formula  symmetry  case  measured  method  remark  result
Ga7P4Sb3  Cm  Cm order with 48% unlike pairs  -  HSE06 hybrid DFT  -  computed band gap 1.01 eV
high-temperature cubic SnNi3  -  -  SnNi3 (LT, P63/mmc): formation enthalpy = -93.8 kJ/mol (298 K)  GGA-PBEsol  doubtful: it includes the strain energy of another functional's geometry  formation energy -0.14 eV/atom
Sc2SbAsSe3Te3  -  freestanding sheet  -  GGA-PBEsol  doubtful  ionization potential 5.08 eV
half-Heusler BiPdY  F-43m  -  -  GGA-PBEsol  -  shear modulus (Hill average) 41.75 GPa; Young's modulus (Hill average) 108.1 GPa; elastic constant C11 141.6 GPa; elastic constant C12 61.27 GPa; elastic constant C44 42.83 GPa; Poisson's ratio (Hill average) 0.295
Ga2NP  Cm  +1% uniaxial strain parallel to [001]  -  LAK  -  computed band gap 0.41 eV
InBN2  P3m1  at 6 GPa  -  GW (G0W0@PBE)  -  computed band gap 1.55 eV
HfTa3O8  Cmmm  -  -  MACE-MPA-0 (machine-learned potential)  -  lowest optical phonon at the zone centre (negative if imaginary) -172.8 cm⁻¹
SnMgO2  Pmm2  -  -  rev-vdW-DF2  -  density 4.252 g/cm³; mean distance to the nearest neighbour 2.055 Å; lattice constant a 5.518 Å; lattice constant b 5.525 Å; lattice constant c 8.969 Å; mean distance from the Mg site to its 4 nearest neighbours 1.998 Å
ScCdRbN2  P-4m2  -  -  DFT-LDA  -  lowest optical phonon at the zone centre (negative if imaginary) 51.15 cm⁻¹; mean electronic relative permittivity 5.724; long-wavelength refractive index (mean over directions) 2.393
Ni2Pt3Co3  R3m  -  -  GGA-PBEsol  -  computed band gap 0.00 eV
Pb2O3  P21/c  +3.6% uniaxial strain along [100], other dimensions held  -  HSEsol  -  computed smallest direct gap 2.057 eV
zinc-blende CdS  -  -  density = 4.82 g/cm³ (cubic), a = 5.82 Å (zincblende, 300 K)  PBE+D3(BJ)  -  density 4.811 g/cm³; mean distance to the nearest neighbour 2.530 Å; lattice constant a 5.843 Å; shortest distance from Cd to another atom 2.530 Å
Sn2C3Si3  P3m1  -  -  MACE-MPA-0 (machine-learned potential)  -  volume 16.1 Å³/atom
Cd2CuMn  P4/mmm  -  -  GGA-PBE  -  magnetic moment 0.94 μB/atom
CdHg2ZnTe4  Pmm2  -  -  SevenNet-0 (machine-learned potential)  -  shear modulus (Hill average) 10.73 GPa; Young's modulus (Hill average) 29.32 GPa
Zn2SSe  P-4m2  +1.2% uniaxial strain parallel to [001]  -  PBEsol+U  -  energy relative to the unstrained cell 0.346 meV/atom; uniaxial stress, positive in tension 0.737 GPa
SnO  -  freestanding sheet, +1% equibiaxial in-plane strain  -  GGA-PBEsol  without LO-TO splitting  highest zone-center phonon 514 cm-1
Sn7Si  Cm  -  -  PET-MAD-S 1.6 (machine-learned potential)  -  volume 33.4 Å³/atom
Ta3C2  P6_3/mmc  -  -  MACE-MPA-0 (machine-learned potential)  -  volume 13.2 Å³/atom
GaInSe2  P-3m1  -  -  DFT-LDA  -  volume 25.6 Å³/atom
SnSi2  Imm2  +2.25% shear strain between [010] and [001]  -  PBE0@PBE  -  computed band gap 1.41 eV
Cr4NiMgO8  F-43m  -  -  GGA-PBEsol  -  lattice constant a 8.289 Å; density 4.886 g/cm³; mean distance to the nearest neighbour 1.971 Å; shortest distance from O to its first shell of neighbours 1.969 Å; longest distance from O to its first shell of neighbours 1.977 Å
ZrTi2HfO8  Pmmm  -  -  SevenNet-l3i5 (machine-learned potential)  -  formation energy -3.18 eV/atom
Zn4GeSi3N8  P-4  -  -  DFT-LDA  -  lattice constant a 4.418 Å; lattice constant c 8.408 Å; density 5.368 g/cm³; mean distance to the nearest neighbour 1.817 Å
SnPb3Se4  P4/mmm  -  -  GFN1-xTB (tight binding)  -  volume 25.0 Å³/atom
SnSi4C5  R3m  -  -  GFN1-xTB (tight binding)  -  elastic constant C13 81.37 GPa; elastic constant C33 421.1 GPa; elastic constant C44 93.31 GPa; Poisson's ratio (Hill average) 0.246; Vickers hardness (empirical estimate) 18.44 GPa; longitudinal speed of sound in a polycrystal 9.343 km/s
SnGeTe2  -  freestanding sheet, +4% equibiaxial in-plane strain  -  HSE06 hybrid DFT  -  computed smallest direct gap 1.327 eV
In4PAs3  Cm  -  -  PW91  -  formation energy -0.25 eV/atom
MgCdZnO3  P-3m1  P-3m1 order with 33% unlike pairs  -  TPSS  doubtful: it includes the strain energy of another functional's geometry  energy relative to the P3m1 order 0.066 meV/atom
HgCd7S6Te2  P3m1  -  -  GGA-PBEsol  -  formation energy -0.47 eV/atom
CuCoTi2  P4/mmm  -  -  r2SCAN meta-GGA  -  volume 13.5 Å³/atom
Ga3AlSc2N6  Cm  pressurized to 1.5 GPa  -  GGA-PBE  -  volume 10.5 Å³/atom